Computed values

When the (11-20) surface of CsPbBiCl6 in P312 (7.3 Å film) is calculated with HSE06, the valence band maximum below the vacuum level is 7.43 eV.

When the (10-10) surface of LiF2H in R-3m (5.2 Å film) is calculated with TM (remark: doubtful: it includes the strain energy of another functional's geometry), the specific surface energy is 0.62 J/m2.

We ran r2SCAN on the (100) surface of NaAg₂AsO₄ in I4̄2m (film 7.4 angstroms in thickness) and found that its electron affinity (EA) is 5.13 eV.

When the (110) surface of Pt₃Zn₂ in P4/mmm (film 4.0 angstroms in thickness) is calculated with r2SCAN, the mean NN distance is 2.649 angstrom, the vertical distance between the film's topmost and bottommost nuclei is 2.335 angstrom and the shortest interatomic distance is 2.622 angstrom.